First-principles data

DFT (PBE) predicts that marcasite-type RuP2 (space group Pnnm, No. 58) has a shear modulus (VRH average) of 138.9 GPa, a modulus of elasticity (Hill average) of 334.8 GPa, a Voigt-Reuss-Hill Poisson ratio ν_VRH of 0.205, a v_L (polycrystal) of 7.811 km s⁻¹ and a transverse elastic wave velocity in the polycrystal of 4.760 km s⁻¹.
MACE-MPA-0 (machine-learned potential) gives orthorhombic SrPbTi2O6 (space group Pmm2, No. 25) a shear modulus (VRH average) of 37.24 GPa, a modulus of elasticity (Hill average) of 91.52 GPa, a Voigt-Reuss-Hill Poisson ratio ν_VRH of 0.229, a v_L (polycrystal) of 4.293 km s⁻¹, a transverse elastic wave velocity in the polycrystal of 2.546 km s⁻¹ and a Debye temperature Θ_D from the average sound velocity of 347.8 K.